Simulation summary

crystal & symmetry & system & method & remark & result \\
\hline
Y$_3$Au$_4$Ga$_2$ & C2/m & (001) surface plane, 7.7 Å film & HISS+SOC & - & computed bandgap energy 0.0 eV \\
Lu$_4$Te$_3$SO$_3$ & C2 & - & DFT-LDA & doubtful: it includes the strain energy of another functional's geometry & enthalpy of formation -2.4 eV/atom \\
CrAl$_3$ & P6$_3$/mmc & (0001) surface plane, 6.8 Å film & DFT (PBEsol) & - & average nearest-neighbour interatomic distance 2.640 Å; slab thickness between the outermost nuclei 4.706 Å; shortest interatomic distance 2.583 Å \\
La$_6$SnO$_{12}$ & R$\bar{3}$ & neutral O vacancy defect ($\mathrm{Vac_{O}}$) (next to 1 Sn), 38-atom cell, from the pure elements & MACE-MPA-0 (machine-learned potential) & - & E$_{form}$ -0.8 eV \\
Mo$_2$Rh$_3$Co$_3$ & P$\bar{6}$m2 & neutral Co on the Mo site ($\mathrm{Co_{Mo}}$) (site 2 of 2), 24-atom cell & r2SCAN meta-GGA & - & DOS near E$_F$ (about ±0.4 eV) 0.713 states/eV per atom; spin polarization near the Fermi level -20.24 %; total spin magnetic moment of the cell 13.94 μB; max. atomic spin moment m$_s$ 2.142 μB \\
Sc$_4$InGaN$_2$ & P$\bar{6}$m2 & (11$\bar{2}$0) surface plane, 6.4 Å film & HISS & - & computed bandgap energy 0.0 eV \\
Y$_3$Zn$_2$Al$_3$ & Cmcm & - & MACE-MPA-0 (machine-learned potential) & - & compression modulus 60 GPa \\
Zn$_2$SnSiN$_4$ & I$\bar{4}$ & neutral Sn vacancy defect ($\mathrm{Vac_{Sn}}$), 40-atom cell & optB86b-vdW & doubtful & computed largest eigenvalue gap in the neighborhood of the Fermi level 0.571 eV \\
Hf$_3$ZrSe$_3$Te$_5$ & P3m1 & I incorporated on the Te sublattice ($\mathrm{I_{Te}}$) (site 1 of 5), 1 in 20 & rVV10 & - & DOS near E$_F$ (about ±0.4 eV) 0.297 states/eV per atom \\
Hf$_2$Ti$_3$CN$_4$ & I4mm & (110) surface plane, 8.7 Å film & rMS-RPBEl & - & work function Φ 2.3 eV \\
Ca2Ag3In2 & C2/m & (100) surface, 5.1 Å film & PET-OMAD-S (machine-learned potential) & - & surface energy γ 0.7 J/m2 \\
ScHfNi & - & (001)-cut slab, about 8 Å thick (on the ordered crystal's own axes), with Ti for the outermost Sc & HSE06 hybrid DFT & - & computed bandgap energy 0.0 eV \\
wurtz-kesterite Ag$_2$FeSiS$_4$ & - & Bi incorporated on the Si sublattice ($\mathrm{Bi_{Si}}$), 1 in 4 & DFT (PBEsol) & - & substitution energy E$_{sub}$ 1.9 eV \\
Fr$_2$MgSeS & Ima2 & - & MS-PBEl & - & electron effective mass 0.26 m₀ \\
Pd$_5$Zn$_2$Si & Pbam & (100) surface plane, 5.4 Å film & r2SCAN+D3(BJ) & - & work function Φ 4.4 eV \\
YSc$_2$In$_2$N$_5$ & C2/m & - & SevenNet-0 (machine-learned potential) & - & enthalpy of formation -1.0 eV/atom \\